We ran r²SCAN+rVV10 on the reaction Al* + 3 F* + 2 HNMe2(g) → Al vacancy + AlF(NMe2)2(g) + 2 HF(g) at a top Al atom (originally bonded to 5 F) on α-AlF3(11-20) slab (1.39 nm² surface cell) (remark: this method missed its lab check on which materials etch) and found that its overall reaction energy per atom removed is 6.29 eV.
When the reaction Sn* + 4 F* + 2 CO(g) → Sn vacancy + SnF4(CO)2(g) at a top Sn atom (originally bonded to 6 F) on SnF4 (001) surface (1.65 nm² surface cell) is calculated with HSE06-D3(BJ)//r²SCAN+rVV10 (remark: not checked against measurements), the overall reaction energy per atom removed is 3.56 eV.
We ran HSE06-D3(BJ)//r²SCAN+rVV10 on the reaction Zr* + 4 F* + 2 THF(g) → ZrF4(THF)2(g) at the added Zr atom (originally bonded to 6 F) on β-ZrF4(100) with one added ZrF4 unit (1.54 nm² surface cell) (remark: not checked against measurements) and found that its overall reaction energy per atom removed is -0.08 eV.
We ran ωB97M-V//r²SCAN+rVV10 on the etch reaction LaCl3(s) + 3 H(Me2amd)(g) → La(Me2amd)3(g) + 3 HCl(g) (Me2amd = N,N'-dimethylacetamidinate) of bulk LaCl3 in P63/m (remark: only r2SCAN+rVV10 has a lab check's verdict) and found that its overall reaction energy per atom removed is 5.32 eV.
We ran r²SCAN+rVV10 on the etch reaction MgF2(s) + 2 C2H6(g) → Mg(C2H5)2(g) + 2 HF(g) of bulk MgF2 crystal in P42/mnm and found that its overall reaction energy per atom removed is 9.00 eV.
We ran RPBE//r²SCAN+rVV10 on the reaction Ga* + 3 F* + Si(CH3)3(OCH3)(g) → Ga vacancy + GaF2(OCH3)(g) + SiF(CH3)3(g) at a top Ga atom (originally bonded to 6 F) on sixfold-coordinated site on GaF3(01-12) (2.01 nm² surface cell) (remark: r2SCAN+rVV10 missed its lab check on which materials etch) and found that its overall reaction energy per atom removed is 1.69 eV.
When the etch reaction ZrO2(s) + 4 CH3COOH(g) → Zr(CH3COO)4(g) + 2 H2O(g) of bulk ZrO2 crystal in P21/c is calculated with HSE06-D3(BJ)//r²SCAN+rVV10 (remark: only r2SCAN+rVV10 has a lab check's verdict), the overall reaction energy per atom removed is 0.67 eV.
We ran r²SCAN+rVV10 on the reaction Sc* + 3 F* + 2 N2H4(g) → Sc vacancy + ScF3(N2H4)2(g) at a top Sc atom (originally bonded to 5 F) on five-coordinate site of ScF3(100) (1.62 nm² surface cell) (remark: not checked against measurements; includes a rearrangement of the surface; the vacancy's form may be peculiar to r2SCAN+rVV10) and found that its overall reaction energy per atom removed is 2.67 eV.